Calculated properties

tetragonal B2CSe in I-42d; mBEEF; enthalpy of formation: 0.04 eV atom⁻¹
triclinic Pd2Au8InSn in P-1, biaxially strained by -0.75% in the (001) plane; r2SCAN; largest Sn–ligand distance in the first coordination shell: 3.048 Å; strain perpendicular to the (001) plane: 1.155 %
monoclinic NiAgAl3 in Cm, in the unit cell of NiAgIr3; r2SCAN; density of electronic states g(E) within roughly 0.2 eV on either side of the Fermi level: 0.365 states/eV per atom
cubic sodium tantalum oxide; LDA; incompressibility: 220 GPa
cubic Re3Si in Fm-3m; LDA; incompressibility: 345 GPa
rhombohedral TaV2C2 in R-3m, biaxially strained by +0.8% in the (11-20) plane; PET-MAD-S 1.6 (machine-learned potential); E_strain: 2.426 meV/atom; average of the two in-plane principal stresses (tension taken as positive): 4.260 GPa
monoclinic Co3Ir2Si5 in C2/m, ε_[100] = +0.8%, uniaxial; PBEsol+DMFT; largest lasting magnetic moment of any d shell in the paramagnetic regime: 0.212 Bohr magnetons; largest instantaneous d-shell moment m_inst: 1.362 Bohr magnetons; m*/m_band: 1.232
cubic Sc2RuAu in Fm-3m; vdW-DF-C09; density of electronic states g(E) within roughly 0.2 eV on either side of the Fermi level: 0.555 states/eV per atom; mean carrier speed at the Fermi energy: 5.846 10⁵ m/s; polycrystalline shear modulus in the Voigt-Reuss-Hill approximation: 40.27 GPa; aggregate Young's modulus Y (VRH): 111.0 GPa; stiffness matrix element C11: 179.0 GPa; stiffness matrix element C12: 139.0 GPa
monoclinic ordered Hf0.75Zr0.25O2 in Cm; r2SCAN; CBM effective mass: 0.97 m_e
ZrPd in P4/nmm; MS-PBEl; density of electronic states g(E) within roughly 0.2 eV on either side of the Fermi level: 0.881 states/eV per atom; mean carrier speed at the Fermi energy: 2.869 10⁵ m/s
orthorhombic MgHgZn3S5 in Imm2, in the unit cell of MgHgZn3Se5; WC; hole effective mass (harmonic mean over directions): 0.410 m_e
monoclinic K2PbBr4 in C2/m; vdW-DF3-opt2; theoretical band gap: 2.80 eV
hexagonal WTeO6 in P6/mmm; SCAN; theoretical lowest direct bandgap: 0.634 eV
rhombohedral Mn3WO6 in R-3; GW (G0W0 from r²SCAN) (remark: not the ground state); theoretical band gap: 2.12 eV
trigonal TaSi3CGe3 in P3m1; PBEsol; enthalpy of formation: 0.20 eV atom⁻¹
orthorhombic AlGaS2Se in Cmc2_1, biaxially strained by +0.8% in the (010) plane; mTASK; hole effective mass (harmonic mean over directions): 0.988 m_e